Calculated properties

With r2SCAN with HSE06 band edges, we obtain for interstitial Ta in 4H-SiC (P63mc) (in the growth that favours it most, with chemical potentials relative to the elements of -0.98 eV for Ta) (remark: a lower state may be missing; an unsure finite-size correction; not checked against measurements) a ΔE_f(q = +5) with the Fermi energy at the VBM of 5.79 eV, a ΔE_f(q = +4) with the Fermi energy at the VBM of 5.83 eV and a ΔE_f(q = +3) with the Fermi energy at the VBM of 6.19 eV.